{"compound": "Ir_2 cluster on monolayer WSe₂", "system": "energetically preferred 3D or upright adsorption geometry", "method": "r2SCAN+rVV10", "remark": "its magnetic state differs between methods", "shortest Ir-Ir distance within the cluster [Å]": 2.29, "shortest distance to a surface Se atom [Å]": 2.42, "net Bader charge on the cluster [e]": -0.11, "net Hirshfeld spin moment on the cluster [μB]": 3.2, "adhesion energy against the free cluster frozen in this shape (positive if bound) [eV]": 2.42}
{"compound": "molecular O₂ at an interstitial site in a-In-Zn-O (In:Zn atomic ratio 1:2)", "system": "at a site beside a void where it rests at charge 0 as a triplet O2 molecule, with O bonded to Zn at 2.17 Å, Zn at 2.43 Å, and O bonded to no metal", "method": "HSE06 (relaxed in HSE06)", "remark": "a learned potential made the glass; not checked against measurements, and a related check on crystals missed; one site in one model", "transition level below conduction band (0/-2) [eV]": 0.52, "transition level below conduction band (0/-1) [eV]": 0.95, "transition level below conduction band (-1/-2) [eV]": 0.10}